Within PBEsol on HSE06 geometries, Re on C's site in C in Fd-3m (charge +1, spin 1, about Td symmetry, nucleus: C with 4 C at 1.52 to 1.55 Å, 3.93 Å from the atom with the most spin, mean of 12 alike) is found to have an isotropic ¹³C hyperfine coupling a of 1.72 MHz, an axial ¹³C hyperfine coupling b (A∥ = a + 2b) of 0.55 MHz and a net spin on the atom (in its Voronoi cell) of 0.005 electrons.